DFT results

Within PET-MAD-S 1.6 (machine-learned potential), Al3Cu7Ru2 (P3m1, trigonal) is found to have an elastic constant C44 of 34.08 GPa and a Poisson's ratio (Hill) of 0.357.

The (110) surface of Co3PdNi2 (P4/mmm) (3.5 Å film) was studied in PBEsol, where its specific surface energy equals 2.42 J/m^2.

Within rev-vdW-DF2, BiSb3S2Se2Te2 (Pm, monoclinic) (remark: doubtful: the cell and its end members may not have kept one structure) is found to have a ΔH_mix relative to Sb2SSeTe (P21/m) and Bi2SSeTe (P21/m) of 6.993 meV per atom.

Within r2SCAN, a (110) slab of CrWTa4 (P4/mmm, tetragonal) (6.7 Å film) is found to have a density of states within about 0.2 eV of the Fermi energy of 1.149 states/eV per atom.

Within PBEsol, RuNb3Ta5 (Imm2, orthorhombic) is found to have a mean atomic volume of 17.0 Å3/atom.

Ru2MnSc2Hf (I4/mmm, tetragonal) was studied in MACE-MPA-0 (machine-learned potential), where its compression modulus equals 97 GPa.

Substitutional P on the As site (PAs) in chalcopyrite zinc tin diarsenide (1 in 16) was studied in HSE06, where its calculated largest gap near E_F equals 0.755 eV and its calculated electronic gap between occupied and empty levels equals 0.755 eV. In the lab, undoped ZnSnAs2 (chalcopyrite, I-42d) shows a band gap of 0.73 eV (300 K).

A (010) slab of MoW3Nb (Fmm2, orthorhombic) (6.7 Å film) was studied in PBEsol, where its density of states within about 0.2 eV of the Fermi energy equals 0.969 states/eV per atom.